First-principles data

Task: estimate the r2SCAN result for Cs₄O₆Os in R3̄c.
Answer: mean electron mass 3.60 m_e

Q: What does r²SCAN+rVV10 give for RaH2Br4 in Fdd2?
A: The nearest neighbours (H–Br) is 1.54 Å and the nearest neighbours (Ra–Br) is 3.31 Å.

Q: What does r²SCAN+rVV10 give for C₁₄H₁₄N₂O₆Sn in C2/c?
A: The mean Bader charge (N) is -1.37 e, the mean Bader charge (H) is 0.16 e, the mean Bader charge (Sn) is 2.02 e, the mean Bader charge (C) is 0.42 e and the mean Bader charge (O) is -1.24 e.

Q: What does r2SCAN give for CsF₆PbRb in P312?
A: The field gradient Vzz (Cs) is 1.85 ×10²¹ V/m², the field gradient's asymmetry (Cs) is 0.00, the quadrupole coupling size (Cs) is 0.153 MHz, the highest NQR line (Cs) is 0.033 MHz, the field gradient Vzz (Rb) is 5.46 ×10²¹ V/m² and the field gradient's asymmetry (Rb) is 0.00.

Q: What does r2SCAN give for In₂Zn in I4/mcm?
A: The absorption of a small sphere in water (400 to 700 nm) is 3.3 μm²/μm³ and the absorption of a small sphere in water (700 to 1350 nm) is 0.97 μm²/μm³.

Task: estimate the r2SCAN result for Zr2Bi in C2/m.
Answer: reflectance (450 nm) 53 %, reflectance (550 nm) 51 %, reflectance (633 nm) 52 % and reflectance (650 nm) 53 %

Q: What does r²SCAN+rVV10 give for C10H4F2 in P21/c?
A: The gap slope with pressure is -88.1 meV/GPa, the theoretical gap slope with log volume is 1.07 eV, the theoretical least direct gap slope with log volume is 1.07 eV and the hydrostatic bulk modulus is 12.1 GPa.

Q: What does r2SCAN give for In₂Rh₃SnY₃ in Amm2?
A: The permittivity at 633 nm (ε1) is 2.5 and the permittivity at 633 nm (ε2) is 13.

Task: estimate the r²SCAN+U result for CoF₆Li in P1̄.
Answer: nearest neighbours (Co–F) 1.74 Å and nearest neighbours (Li–F) 2.00 Å

Task: estimate the r²SCAN shifted to the HSE06 gap result for Al₁₁LaO₁₉Zn in P6₃mc.
Answer: onset of direct absorption at 1 per μm 7.03 eV, theoretical onset above band gap 0.19 eV, onset of direct absorption at 10 per μm 7.41 eV, direct absorption at 589 nm 0.00 per μm and efficiency of an ideal solar cell 0.5 μm thick by direct absorption 0.0 %

Q: What does r²SCAN+rVV10 give for Hg2PuCl8 in P-1?
A: The hole mass (at 7° from the normal to the bc plane) is 2.0 m_e, the hole mass (at 19° from [01−1]) is 4.3 m_e and the hole mass (at 12° from [011]) is 6.7 m_e.

Q: What does r²SCAN+rVV10 give for C₁₂H₁₆F₆N₂O₄V₂ in P1̄?
A: The shear modulus is 10.9 GPa, the Young's modulus is 29.5 GPa, the Poisson ratio is 0.35, the density is 2.02 g/cm³, the hydrostatic bulk modulus is 27.7 GPa and the universal anisotropy index is 12.

Task: estimate the r2SCAN result for Ga₃Pd₄SbSr₂ in P4̄m2.
Answer: interband ε2 (3 eV) 5.7 and interband ε2 (5 eV) 6.4

Q: What does HSE06 give for Al₂Cl₈CuK in R3̄?
A: The theoretical band gap is 4.46 eV.

Task: estimate the r²SCAN+U result for CrCsNa₂O₄ in I4̄2m.
Answer: distance to the next valence band of its spin 2.14 eV

Task: estimate the r2SCAN result for NdO₄P in P2₁/c.
Answer: mean Bader basin volume (Nd) 15.8 Å³, mean Bader basin volume (P) 2.7 Å³ and mean Bader basin volume (O) 13.8 Å³